Calculated properties

## cubic antiperovskite Na$_{3}$OCl, N$_{\mathrm{O}}$
r2SCAN with HSE06 band edges results
unpaired electrons (charge +1): 2
unpaired electrons (charge 0): 1
unpaired electrons (charge -1): 0.00

## 8H-ZnS, Li$_{\mathrm{Zn}}$, Wyckoff position 2b at (1/3, 2/3, 0.12)
r2SCAN with HSE06 band edges results
remark: further charges may be stable
unpaired electrons (charge 0): 1
unpaired electrons (charge -1): 0.00